{"compound": "TiFe2Ga5", "space_group": "I4/mmm", "method": "PBEsol", "volume [Å³/atom]": 14}
{"compound": "Cr6SnPb", "space_group": "Pm-3", "system": "cell parameters taken from Mo6SnPb", "method": "r²SCAN", "remark": "doubtful: a control may not isolate what it is meant to, or may not be quite as described", "density of electronic states g(E) within roughly 0.2 eV on either side of the Fermi level [states/eV per atom]": 0.790}
{"compound": "HfSn3S7Te", "space_group": "P3m1", "method": "r²SCAN+rVV10", "formation enthalpy [eV/atom]": -0.8}
{"compound": "Hg2BeSTe2", "space_group": "I-4m2", "method": "r²SCAN", "volume [Å³/atom]": 28}
{"compound": "CaMg3Ti4N8", "space_group": "P1", "method": "PBEsol", "formation enthalpy [eV/atom]": -1.4}
{"compound": "VCo2", "space_group": "Immm", "method": "PET-OMat-S (machine-learned potential)", "modulus of rigidity (Hill average) [GPa]": 68.05, "Hill Young's modulus E_H [GPa]": 182.6, "Poisson's ratio ν_H in the Hill approximation": 0.342, "v_L (polycrystal) [km/s]": 5.864, "transverse wave speed c_T in a polycrystalline solid [km/s]": 2.876, "Debye temperature from elastic constants [K]": 427.8}
{"compound": "Rb2AgLuF6", "space_group": "Fm-3m", "method": "PET-MAD-S 1.6 (machine-learned potential)", "remark": "without LO-TO splitting", "highest Γ-point phonon frequency [cm-1]": 516}
{"compound": "CuO2F", "space_group": "C2221", "method": "r²SCAN+D3(BJ)", "b-axis lattice constant [Å]": 6.283, "unit cell dimension c [Å]": 4.583, "volumetric mass density [g/cc]": 4.644, "mean NN distance [Å]": 1.598, "minimum distance from F to its nearest neighbors [Å]": 1.901, "longest center-to-vertex distance in the F coordination polyhedron [Å]": 1.901}
{"compound": "Mn3AlB4", "space_group": "Pmmm", "method": "PBEsol", "density of electronic states g(E) within roughly 0.2 eV on either side of the Fermi level [states/eV per atom]": 0.441, "spin polarization around the Fermi energy [%]": 17.65, "largest single-site spin moment (m_max) [Bohr magnetons]": 1.620, "magnetocrystalline anisotropy K per atom (K > 0 for an easy axis) [meV per atom]": 0.018, "uniaxial magnetocrystalline anisotropy constant K_u (positive for easy axis) [MJ/m³]": 0.353, "orbital moment of the most magnetic element [Bohr magnetons]": -0.005}
{"compound": "trirutile Li2TiF6", "system": "(100) biaxial strain, ε = +2.4%", "method": "HSE06", "remark": "doubtful: the cell may not be fully relaxed", "calculated smallest valence-to-conduction band gap at the same k-point [eV]": 6.700}
{"compound": "CoGa2", "space_group": "Fddd", "method": "PBEsol", "remark": "doubtful: two programs disagree under PBEsol", "density of electronic states g(E) within roughly 0.4 eV on either side of the Fermi level [states/eV per atom]": 0.712}
{"compound": "Ta2RuAl3", "space_group": "P63/mmc", "method": "MACE-MPA-0 (machine-learned potential)", "modulus of rigidity (Hill average) [GPa]": 82.95, "Hill Young's modulus E_H [GPa]": 216.0, "elastic stiffness constant C11 [GPa]": 278.8, "elastic stiffness constant C12 [GPa]": 132.6, "elastic stiffness constant C13 [GPa]": 129.8, "elastic stiffness constant C33 [GPa]": 293.3}